{"compound": "N-doped stepped Ir(211) (one dopant atom on the Ir site 4.6 Å below the surface)", "system": "N relaxes off the site", "method": "RPBE on rescaled rev-vdW-DF2 geometries", "remark": "the same calculation in rev-vdW-DF2 missed its lab check on pure metals", "substitution energy of N for Ir (N referenced to gas-phase NH3 minus 3/2 H2, Ir to solid Ir) [eV]": 4.75}
{"compound": "amorphous InGaZnO4 (cooled at 270 K/ps)", "system": "O atom (bonded to 2 Ga and 2 Zn; to 2 Ga and 1 Zn without the defect; 3.54 Å from the defect) at an O vacancy (charge 0; the missing O was bonded to 2 In, 1 Ga and 1 Zn; nearest metals Zn at 1.8 Å, In at 1.9 Å, In at 2.7 Å, Ga at 3.3 Å and Ga at 3.5 Å)", "method": "LAK on r2SCAN geometries", "remark": "such values missed their lab check; a learned potential made the glass; includes a lasting rearrangement of the glass", "C_Q(¹⁷O) [MHz]": 3.19}
{"compound": "amorphous 1:3:2 indium-gallium-zinc oxide", "system": "Ga atom (bonded to 4 O; 3.74 Å from the defect) at an O vacancy holding one H (charge +1; as H on metal; the missing O was bonded to 2 In and 1 Ga; nearest metals Ga at 1.8 Å, In at 2.1 Å, In at 2.2 Å, Ga at 3.1 Å and Ga at 3.2 Å)", "method": "r2SCAN", "remark": "not checked against measurements; a learned potential made the glass; without the cell's charged background, about 0.2 eV higher per unit of positive charge; with the core hole its sign may differ", "initial-state Ga 1s binding energy relative to the average for gallium in the defect-free film [eV]": 0.13, "ΔE_B(Ga 1s, initial state) with respect to the same site in the defect-free cell [eV]": 0.21}
{"compound": "the gas-phase dissociative ionization e⁻ + SnMe2Br → SnMeBr + CH3⁺ + 2 e⁻", "method": "ωB97M-V//ωB97X-D3(BJ)", "remark": "not checked against measurements", "0 K thermochemical limit for the reaction [eV]": 11.12}
{"compound": "gaseous MgCl(OMe)", "system": "name: chloro(methoxo)magnesium", "method": "B2GP-PLYP-D3(BJ)//ωB97X-D3(BJ)", "remark": "not checked against measurements", "vertical IE [eV]": 10.06, "AIE [eV]": 9.58, "vertical electron affinity (VEA) [eV]": 0.17, "adiabatic electron affinity EA_ad [eV]": 0.67, "anion vertical detachment energy [eV]": 1.57}
{"compound": "an O vacancy with added 2 H near the interface of amorphous HfO2 on amorphous In2O3", "system": "2.0 Å into the amorphous HfO2 from interface 1", "method": "TASK", "remark": "one site in one model; one charge is only metastable; the passivant doesn't stay bonded at the defect; the same calculation in HSE06 missed its lab check", "thermodynamic charge-state transition energy (+4/+2) measured from the valence band top of amorphous In2O3 [eV]": 2.29}
{"compound": "the gas-phase reaction [Y(NHtBu)3]2 → 2 Y(NHtBu)3", "method": "r2SCAN-D4//PBE0-D3(BJ)", "remark": "not checked against measurements", "dissociation enthalpy at 298 K [kJ/mol]": 242.2}
{"compound": "α-cristobalite SiO2(101) slab terminated by 4.9 single Si–OH groups per nm² of surface", "system": "etch step (*O)3GeF + HF(g) + H2O(g) → (*O)2GeF2 + *OH + H2O(g) (HF breaking the Ge-O back bond, with H2O as the proton's relay; Ge in place of the reacting Si atom), 1.63 nm² cell", "method": "HSE06-D3(BJ)//r2SCAN+rVV10 with a ωB97M-V cluster correction", "remark": "r2SCAN+rVV10 missed its lab check on barriers; a barrierless path may exist; a higher saddle may lie on the way; a lower path may exist; the saddle covers only a later part of the step; the saddle covers only part of the step", "activation energy of the reverse reaction starting from the adsorbed products [eV]": 0.15}